Computed values

compound  space group  functional  valence spin splitting [meV]  valence spin splitting coefficient α [eV Å]  conduction spin splitting [meV]  conduction spin splitting coefficient α [eV Å]
triclinic C₃₂H₁₆Cl₂GeN₈  P-1  r2SCAN + SOC  0.00  0.00  0.00  0.00
monoclinic Cs₂SnBr₄Cl₂  C2/m  r2SCAN + SOC  0.00  0.00  0.00  0.00
triclinic C₃₆H₁₆F₁₀O₂  P-1  r2SCAN + SOC  0.00  0.00  0.00  0.00
triclinic C₂₂H₃₀O₆S₂  P-1  r2SCAN + SOC  0.00  0.00  0.00  0.00
orthorhombic Ba₃In₂As₄  Pnnm  r2SCAN + SOC  0.00  0.00  0.00  0.00
YAg3F6  R-3c  r2SCAN + SOC  0.00  0.00  0.00  0.00
monoclinic K₂Se₅  C2/m  r2SCAN + SOC  0.00  0.00  0.00  0.00
Y2SnF8  C2/m  r2SCAN + SOC  0.00  0.00  0.00  0.00
Rb2HfS4  Pbca  r2SCAN + SOC  0.00  0.00  0.00  0.00
monoclinic Rb₂Ag(SCN)₃  P2₁/c  r2SCAN + SOC  0.00  0.00  0.00  0.00
tetragonal Ra₂LuO₃Cl  P4/nmm  r2SCAN + SOC  0.00  0.00  0.00  0.00
triclinic C₁₂H₁₄Br₂N₂PdS  P-1  r2SCAN + SOC  0.00  0.00  0.00  0.00